DFT-PBE run on Ga2GeSiO7 (Cm) finished: calculated smallest direct gap = 2.506 eV
DFT-HSE06 run on In2SeS (P-3m1), -4.5% biaxial strain in the (0001) plane, other dimensions held finished: calculated band gap = 1.88 eV